Formula, Space group, Theory, Result
Sr₃Pd₃Ga₈, C2/m, DFT-r2SCAN, colour parameter L* 83; CIELAB red-green coordinate a* -1; b* value 5; CIELAB chroma C* 5
Fe₅O₂F₈, P2₁/c, r2SCAN+U, effective valence band density of states (300 K) 1.3e+21 cm⁻³; splitting between the top valence band and the next same-spin band 0.00 eV; E_VBM − E_VBM(opposite spin) 0.80 eV